First-principles data

* AgCuCdGeSe₂S₂ in C2: PBE0-1/3 alloy formation enthalpy from the I4̄ parent compounds AgCuCdGeSe₄ and AgCuCdGeS₄ 5.965 meV atom⁻¹